a-InGaZnO (In:Ga:Zn = 3:1:1), Ga atom (bonded to 4 O; 3.45 Å from the defect) at interstitial H (charge -1; as H on metal; nearest metals Zn at 1.7 Å, In at 1.9 Å, Zn at 2.5 Å, Ga at 3.0 Å and In at 3.1 Å) by LAK on r²SCAN geometries (remark: such values missed their lab check; a learned potential made the glass; usually not the lowest form at this charge) → quadrupole interaction constant C_Q of the ⁷¹Ga nucleus 16.0 MHz
amorphous In-Ga mixed oxide with a molar In-to-Ga ratio of 1:5, Ga atom (bonded to 5 O; 3.70 Å from the defect) at an O vacancy holding two H (charge +2; as one H on metal and a hydroxyl; the missing O was bonded to 3 Ga; nearest metals Ga at 2.0 Å, Ga at 2.2 Å, Ga at 2.6 Å, Ga at 3.2 Å and Ga at 3.4 Å) by HSE06 on r²SCAN geometries (remark: such values missed their lab check; a learned potential made the glass) → quadrupole interaction constant C_Q of the ⁷¹Ga nucleus 20.9 MHz
a-InGaZnO (In:Ga:Zn = 2:2:1), Ga atom (neighbours O at 1.86, 1.87, 1.89 and 1.91 Å; nearest metal Ga at 2.85 Å; 2.8 Å from the defect) at interstitial H (charge +1; as a hydroxyl; nearest metals Ga at 2.4 Å, Zn at 2.5 Å, Ga at 2.5 Å, Ga at 2.8 Å and In at 2.9 Å) by r²SCAN (remark: such values missed their lab check; a learned potential made the glass; includes a lasting rearrangement of the glass) → quadrupole interaction constant C_Q of the ⁷¹Ga nucleus 25.8 MHz, η (EFG) 0.60
low-density amorphous InGaZnO4 (4.75 g/cm³), Ga atom (bonded to 4 O at 1.83 to 1.88 Å), pristine structure from quench run 8 by r²SCAN (remark: such values missed their lab check; a learned potential made the glass) → quadrupole interaction constant C_Q of the ⁷¹Ga nucleus -11.3 MHz, η (EFG) 0.14
amorphous Ga2O3, Ga atom (bonded to 4 O at 1.82 to 1.92 Å), defect-free, quenched sample 4 by LAK on r²SCAN geometries (remark: such values missed their lab check; a learned potential made the glass; the sign means little, as η is near 1) → quadrupole interaction constant C_Q of the ⁷¹Ga nucleus -20.0 MHz
amorphous Ga-Zn mixed oxide with a molar Ga-to-Zn ratio of 2:1, Ga atom (with a share of the trapped electrons; neighbours O at 1.91, 2.02 and 2.04 Å; nearest metal Zn at 2.63 Å; 1.41 Å from the defect) at an O vacancy holding one H (charge -1; as H on metal; the missing O was bonded to 2 Ga and 1 Zn; nearest metals Ga at 1.4 Å, Zn at 1.5 Å, Ga at 2.1 Å, Zn at 3.1 Å and Ga at 3.3 Å) by HSE06 on r²SCAN geometries (remark: such values missed their lab check; a learned potential made the glass; metals trap two of the electrons, and in HSE06 such forms are almost never as stable as charge +1) → quadrupole interaction constant C_Q of the ⁷¹Ga nucleus -33.6 MHz, η (EFG) 0.45
a-InGaZnO (In:Ga:Zn = 2:3:1), Ga atom (with a share of the trapped electrons; neighbours O at 1.93, 1.95 and 1.99 Å; nearest metal Zn at 2.51 Å; 1.77 Å from the defect) at an O vacancy holding one H (charge -1; as H on metal; the missing O was bonded to 1 In, 2 Ga and 1 Zn; nearest metals Zn at 1.5 Å, Ga at 1.8 Å, Ga at 2.1 Å, Zn at 2.6 Å and In at 3.6 Å) by LAK on r²SCAN geometries (remark: such values missed their lab check; a learned potential made the glass; metals trap two of the electrons, and in HSE06 such forms are almost never as stable as charge +1) → quadrupole interaction constant C_Q of the ⁷¹Ga nucleus -28.2 MHz, η (EFG) 0.10
a-InGaZnO (In:Ga:Zn = 1:3:2), Ga atom (bonded to 4 O; 3.04 Å from the defect) at an O vacancy (charge +2; the missing O was bonded to 1 In and 3 Ga; nearest metals Ga at 2.2 Å, In at 2.3 Å, Ga at 2.5 Å, Ga at 2.6 Å and Ga at 3.0 Å) by LAK on r²SCAN geometries (remark: such values missed their lab check; a learned potential made the glass) → quadrupole interaction constant C_Q of the ⁷¹Ga nucleus 12.4 MHz
amorphous In-Ga mixed oxide with a molar In-to-Ga ratio of 1:2, Ga atom (neighbours O at 1.81, 1.84, 1.87 and 1.87 Å; nearest metal Ga at 3.10 Å; 3.6 Å from the defect) at an O vacancy (charge +2; the missing O was bonded to 1 In and 2 Ga; nearest metals Ga at 1.8 Å, Ga at 2.2 Å, In at 2.7 Å, Ga at 3.5 Å and Ga at 3.5 Å) by HSE06 on r²SCAN geometries (remark: such values missed their lab check; a learned potential made the glass; includes a lasting rearrangement of the glass) → quadrupole interaction constant C_Q of the ⁷¹Ga nucleus -11.5 MHz, η (EFG) 0.42
amorphous Ga-Zn oxide (Ga:Zn = 1:2), Ga atom (bonded to 5 O; 2.43 Å from the defect) at interstitial H (charge -1; as a hydroxyl; nearest metals Ga at 2.4 Å, Zn at 2.5 Å, Zn at 2.5 Å, Zn at 2.6 Å and Zn at 3.0 Å) by HSE06 on r²SCAN geometries (remark: such values missed their lab check; a learned potential made the glass; it may ionize in a larger cell; metals trap two of the electrons, and in HSE06 such forms are almost never as stable as charge +1) → quadrupole interaction constant C_Q of the ⁷¹Ga nucleus -28.0 MHz
a-InGaZnO (In:Ga:Zn = 4:2:3), Ga atom (bonded to 4 O; to 5 O without the defect; 2.91 Å from the defect) at interstitial H (charge -1; as a hydroxyl; nearest metals In at 2.4 Å, In at 2.5 Å, Ga at 2.9 Å, Ga at 2.9 Å and In at 3.1 Å) by LAK on r²SCAN geometries (remark: such values missed their lab check; a learned potential made the glass; it may ionize in a larger cell; metals trap two of the electrons, and in HSE06 such forms are almost never as stable as charge +1; includes a lasting rearrangement of the glass; the sign means little, as η is near 1) → quadrupole interaction constant C_Q of the ⁷¹Ga nucleus 16.7 MHz
amorphous In-Ga oxide (In:Ga = 1:1), Ga atom (with a share of the trapped electrons; neighbours O at 1.86, 1.88 and 1.89 Å; nearest metal Ga at 2.45 Å; 1.58 Å from the defect) at an O vacancy (charge 0; the missing O was bonded to 1 In and 2 Ga; nearest metals Ga at 1.4 Å, Ga at 1.6 Å, In at 2.6 Å, In at 3.8 Å and In at 3.9 Å) by LAK on r²SCAN geometries (remark: such values missed their lab check; a learned potential made the glass; the sign means little, as η is near 1) → quadrupole interaction constant C_Q of the ⁷¹Ga nucleus 21.0 MHz, η (EFG) 0.92